Simulation summary

Al in place of one Si atom 4.2 Å below the Si-terminated MnP-type RhSi(011) surface, axes b < a < c; rev-vdW-DF2; signed vertical distance of Al above the clean slab's top atoms -4.24 Å; Al displacement from the ideal lattice site 0.04 Å; nearest Al–Rh separation 2.46 Å; nearest Al–Si separation 2.67 Å; Bader charge of the aluminum atom 1.89 e; maximum displacement of the host atoms 0.08 Å
a-InGaZnO (In:Ga:Zn = 2:3:1), O atom (neighbours Ga at 1.83 Å (which has 4 O), Ga at 1.94 Å (5 O), Zn at 2.25 Å (5 O), In at 2.38 Å (6 O); 2.39 Å from the defect) at an O vacancy (charge +2; the missing O was bonded to 2 Ga and 1 Zn; nearest metals Zn at 1.6 Å, Ga at 2.4 Å, Ga at 2.7 Å, Zn at 3.5 Å and Ga at 3.5 Å); HSE06 on r²SCAN geometries (remark: such values missed their lab check; a learned potential made the glass); nuclear quadrupole coupling constant C_Q of ¹⁷O -3.28 MHz; asymmetry parameter η of the electric field gradient tensor 0.83
gaseous SF4⁻, doublet, anion of: sulfur tetrafluoride; ωB97X-D3(BJ); S partial atomic charge (Hirshfeld) 0.22 e; charge on each fluorine atom by Hirshfeld partitioning -0.30 e; Hirshfeld spin population on the S atom 0.57; Hirshfeld spin density on each fluorine atom 0.11
two-atom system of uncharged Zn and Kr in free space, lowest-energy state found, zero impact parameter, as a function of c.m. collision energy; scalar-relativistic MP2 (remark: not checked against measurements); distance of closest approach at 1000 eV 0.596 Å; distance of closest approach at 3000 eV 0.4141 Å
magnesium monoxide, substitutional scandium on the magnesium site, charge +1, defect conc. 1E20 cm-3, w/o free-carrier scattering; HSE06 (partly with r²SCAN force constants) + T-matrix and Boltzmann transport (remark: the same calculation in r2SCAN missed its lab check on dopants that give free carriers); avg. phonon-defect scattering rate (ΔM only, f = 2 THz) 0.074 ns⁻¹; avg. phonon-defect scattering rate (ΔM only, f = 3 THz) 0.46 ns⁻¹; avg. phonon-defect scattering rate (ΔM only, f = 4 THz) 2.0 ns⁻¹; avg. phonon-defect scattering rate (ΔM only, f = 6 THz) 35 ns⁻¹; avg. phonon-defect scattering rate (ΔM only, f = 8 THz) 50 ns⁻¹; avg. phonon-defect scattering rate (ΔM only, f = 12 THz) 14 ns⁻¹
adsorbed SiH(CH3)2 on Co(0001); rev-vdW-DF2 (remark: this method missed its lab check); formation energy E_f with respect to gaseous CH4, SiH4 and H2 -0.99 eV
bare Ru(0001), reaction MoO2Cl2 → MoO2Cl2* (between the inhibitors) at a full inhibitor layer of bis(dimethylamino)dimethylsilane (bound by SiMe2(NMe2)2 → SiC6H17N2* + ½ H2; 1.9 per nm²), 1.57 nm² cell; optB88-vdW//r²SCAN+rVV10 (remark: not checked against measurements; the inhibitors move aside, over an unknown barrier; the top may be a constrained point on the way into the layer); TS energy relative to separated reactants -0.84 eV
adsorbed HCOOH on TMS-capped α-cristobalite SiO2(101), 2.4 O-TMS/nm² and 2.4 OH/nm², not dissociated, surface concentration 0.61E14 cm-2; r²SCAN+rVV10 (remark: distant slab atoms move, so it may depend on the cell's size; one of several forms of this termination; at best metastable, as a reacted form is lower in r2SCAN+rVV10); sum of the net atomic Bader charges over the adsorbate -0.02 e; adsorption-induced vacuum level shift -0.08 eV